* WMo (R3̄m, rhombohedral): PET-MAD-S 1.6 (machine-learned potential) formation energy per atom 0.48 eV atom⁻¹
* PdSi (P213): MS2 (remark: doubtful: it includes the strain energy of another functional's geometry) formation energy per atom -0.27 eV atom⁻¹ [experiment: PdSi (Pnma): formation enthalpy -54 kJ/mol, or -0.28 eV/atom]
* NiCu₂Al (P2/m, monoclinic): revTPSS formation energy per atom -0.24 eV atom⁻¹
* GaGe₂BiSe₅ (P3m1, trigonal): PBEsol (remark: doubtful: it includes the strain energy of another functional's geometry) formation energy per atom -0.33 eV atom⁻¹
* Pb2SiN4 (Cc): SevenNet-0 (machine-learned potential) formation energy per atom 0.44 eV atom⁻¹
* CsTiTeSe (Pmm2, orthorhombic): r2SCAN (remark: doubtful: it includes the strain energy of another functional's geometry) formation energy per atom -0.98 eV atom⁻¹
* HfSiC₂ (P6₃mc, hexagonal): PBE (remark: doubtful: it includes the strain energy of another functional's geometry) formation energy per atom -0.02 eV atom⁻¹
* Sc₂Ge₂S₅ (P3̄m1, trigonal): vdW-DF-cx (remark: doubtful: it includes the strain energy of another functional's geometry) formation energy per atom -1.37 eV atom⁻¹